Ca₄BiSe₂I (I4/mmm) | vdW-DF-cx | mean atomic volume: 29 Å^3/atom
ordered AlP₀.₇₅As₀.₂₅ (Amm2) | WC | conduction-band effective mass: 0.30 mₑ
MgNiPd2 (P4/mmm) | DFT (PBEsol) | arithmetic mean of the Voigt and Reuss shear moduli: 47.90 GPa | Hill-averaged Young's modulus: 130.1 GPa | elastic tensor component C11: 266.1 GPa | elastic tensor component C12: 59.14 GPa | elastic tensor component C13: 132.4 GPa | elastic tensor component C33: 192.9 GPa
Na₂ScSbS₄ (P2/m) | r²SCAN+D3(BJ)-ATM | mean atomic volume: 21 Å^3/atom
PbCd2Te3 (Pmn21) | HSE06 hybrid DFT | calculated band-gap energy: 1.8 eV
ScCu₂In₃ (P6/mmm) | HSE06 hybrid DFT | calculated band-gap energy: 0.0 eV
Ta₂NbSnS₈ (Pmm2) | HSE06+D3(BJ) | DOS near EF (about ±0.4 eV): 0.353 states/eV per atom
CoAl₃ (P6₃/mmc) | EAM (force field) (remark: without LO-TO splitting) | highest phonon wavenumber at q = 0 (without LO–TO splitting): 275 cm^-1